Crystal & Space group & Functional & Volume [Å³ per atom] \\
\hline
Sr$_2$P & I4$_1$/amd, #141 & MACE-MPA-0 (machine-learned potential) & 40.6 \\
SiGeN$_2$O & P1, #1 & hybrid DFT (HSE06) & 12.2 \\
Ga$_2$Al$_2$As$_3$Bi & R3m, #160 & GFN1-xTB (tight binding) & 26.0 \\
Ca$_2$Au & Cmce, #64 & r²SCAN+SOC & 34.0 \\